Simulation summary

ZrHfO4 [R-3m]
functional: r2SCAN+rVV10
computed smallest direct gap: 4.136 eV

CuBr-IV, +1.5% biaxial strain parallel to (001)
functional: HSE
remark: doubtful: the cell may not be fully relaxed
computed smallest direct gap: 2.432 eV
observed: unstrained CuBr (zincblende, F-43m): band gap = 3.07 eV (4 K, two-photon absorption)

GeSi2N4 [Cc], -1% biaxial strain parallel to (001)
functional: HSE06@PBE
computed smallest direct gap: 5.049 eV

BiSbO4 [Cmmm]
functional: GW (G₀W₀@PBE)
computed smallest direct gap: 3.047 eV